{"formula": "diamond cubic Si", "sg": "Fd-3m", "case": "B on Si's site next to interstitial O, charge -1, C1 but nearly Cs symmetry, local vibrational mode: the 2nd highest of 5", "xc": "DFT-r2SCAN", "share of the mode's kinetic energy (on the defect's B)": 0.72, "share of the mode's kinetic energy (on a Si 1.62 Å from the defect's O)": 0.16, "share of the mode's kinetic energy (on a Si 2.04 Å from the defect's B)": 0.06, "share of the mode's kinetic energy (on a Si 1.61 Å from the defect's O)": 0.04, "angle of the motion from a ⟨110⟩ direction (for the defect's B) [degrees]": 2}
{"formula": "4H-SiC", "sg": "P63mc", "case": "vacancy of Si next to interstitial H, 4H polytype, charge -2, C1 but nearly Cs symmetry, local vibrational mode: the 2nd highest of 3, a bend or wag of H across its bond to C", "xc": "DFT-r2SCAN", "share of the mode's kinetic energy (on the defect's H)": 0.76, "share of the mode's kinetic energy (on a C 1.10 Å from the defect's H)": 0.18, "angle of the motion from the c axis (for the defect's H) [degrees]": 59}
{"formula": "monoclinic HfO2", "sg": "P21/c", "case": "C on O's site next to Sr on Hf's site, charge +2, at a 3-fold site of O, C1 symmetry, local vibrational mode: the 3rd highest of 3, mostly of atoms other than the defect's C", "xc": "DFT-r2SCAN", "remark": "may lie within the host's longitudinal optical band", "share of the mode's kinetic energy (on an O 1.30 Å from the defect's C)": 0.43, "share of the mode's kinetic energy (on an O 1.35 Å from the defect's C)": 0.42, "share of the mode's kinetic energy (on the defect's C)": 0.10}
{"formula": "β-silicon nitride", "case": "C(Si)-Mg(Si) associate, charge 0, C1 symmetry, local vibrational mode: the 4th highest of 4 found about its light atoms, mostly of atoms other than the defect's C, in a phonon gap", "xc": "DFT-r2SCAN", "remark": "further local modes may be missing; may lie within the host's longitudinal optical band", "share of the mode's kinetic energy (on a nearby N, the higher in share of 2 such)": 0.23, "share of the mode's kinetic energy (on an N 1.32 Å from the defect's C)": 0.18, "share of the mode's kinetic energy (on a nearby N, the lower in share of 2 such)": 0.15, "share of the mode's kinetic energy (on an N 1.40 Å from the defect's C)": 0.10, "share of the mode's kinetic energy (on a nearby Si)": 0.08, "share of the mode's kinetic energy (on the defect's C)": 0.03}
{"formula": "α-quartz silica", "sg": "P3₂21, trigonal", "case": "F(O)-Hf(Si) associate, charge +1, C1 symmetry, local vibrational mode: the only one found about its light atoms, mainly a stretch of Si-F, in a phonon gap", "xc": "DFT-r2SCAN", "remark": "further local modes may be missing", "share of the mode's kinetic energy (on the defect's F)": 0.46, "share of the mode's kinetic energy (on a Si 1.58 Å from the defect's F)": 0.44, "angle of the motion from the c axis (for the defect's F) [degrees]": 71}
{"formula": "α-alumina", "case": "C(Al)-v(Al) associate, charge -3, C3 symmetry, local vibrational mode: the 2nd highest of 2", "xc": "DFT-r2SCAN", "share of the mode's kinetic energy (on an O 1.39 Å from the defect's C, the highest in share of 3 such)": 0.26, "share of the mode's kinetic energy (on an O 1.39 Å from the defect's C, the 2nd highest in share of 3 such)": 0.26, "share of the mode's kinetic energy (on an O 1.39 Å from the defect's C, the 3rd highest in share of 3 such)": 0.26, "share of the mode's kinetic energy (on the defect's C)": 0.17}
{"formula": "wurtzite gallium nitride", "case": "Fᵢ-Hᵢ associate, charge 0, Cs symmetry, local vibrational mode: the 7th highest of 8, in a phonon gap", "xc": "DFT-r2SCAN", "share of the mode's kinetic energy (on an N 1.01 Å from the defect's H)": 0.57, "share of the mode's kinetic energy (on the defect's F)": 0.14, "share of the mode's kinetic energy (on the defect's H)": 0.05, "share of the mode's kinetic energy (on a nearby Ga)": 0.05}